SrCu2SeS in Cmcm / r2SCAN meta-GGA / N_4d(EF) of Sr in states/(eV·Sr atom): 0.001 / N_3d(EF) of Cu in states/(eV·Cu atom): 0.011 / N_4p(EF) of Se in states/(eV·Se atom): 0.023 / N_3p(EF) of S in states/(eV·S atom): 0.004
Sc2HfSb3 in I4/mmm / r2SCAN+rVV10 / N_3d(EF) of Sc in states/(eV·Sc atom): 0.42 / N_5d(EF) of Hf in states/(eV·Hf atom): 0.69 / N_5s(EF) of Sb in states/(eV·Sb atom): 0.005 / N_5p(EF) of Sb in states/(eV·Sb atom): 0.095
La3ZnAl3Ge2 in P-62m / r2SCAN meta-GGA / N_5d(EF) of La in states/(eV·La atom): 0.48 / N_4f(EF) of La in states/(eV·La atom): 0.050 / N_3d(EF) of Zn in states/(eV·Zn atom): 0.019 / N_3p(EF) of Al in states/(eV·Al atom): 0.18 / N_4s(EF) of Ge in states/(eV·Ge atom): 0.005 / N_4p(EF) of Ge in states/(eV·Ge atom): 0.22
NbCo10B3 in Fm-3m / r2SCAN meta-GGA / N_4d(EF) of Nb in states/(eV·Nb atom): 0.32 / N_3d(EF) of Co in states/(eV·Co atom): 0.37 / N_2p(EF) of B in states/(eV·B atom): 0.13
Ni6InBi in P4/mmm / r2SCAN meta-GGA / N_3d(EF) of Ni in states/(eV·Ni atom): 0.70 / N_5s(EF) of In in states/(eV·In atom): 0.045 / N_5p(EF) of In in states/(eV·In atom): 0.045 / N_6s(EF) of Bi in states/(eV·Bi atom): 0.002 / N_6p(EF) of Bi in states/(eV·Bi atom): 0.10
Sr2Pd4AlGe3 in P-4m2 / r2SCAN meta-GGA / N_4d(EF) of Sr in states/(eV·Sr atom): 0.50 / N_4d(EF) of Pd in states/(eV·Pd atom): 0.30 / N_3p(EF) of Al in states/(eV·Al atom): 0.59 / N_4s(EF) of Ge in states/(eV·Ge atom): 0.042 / N_4p(EF) of Ge in states/(eV·Ge atom): 0.61
PtAuGe3 in C2/m / r2SCAN meta-GGA / N_5d(EF) of Pt in states/(eV·Pt atom): 0.16 / N_5d(EF) of Au in states/(eV·Au atom): 0.095 / N_4s(EF) of Ge in states/(eV·Ge atom): 0.041 / N_4p(EF) of Ge in states/(eV·Ge atom): 0.42
Ti2NbSnN in Cmcm / r2SCAN meta-GGA / N_3d(EF) of Ti in states/(eV·Ti atom): 0.82 / N_4d(EF) of Nb in states/(eV·Nb atom): 0.94 / N_5s(EF) of Sn in states/(eV·Sn atom): 0.018 / N_5p(EF) of Sn in states/(eV·Sn atom): 0.12 / N_2p(EF) of N in states/(eV·N atom): 0.059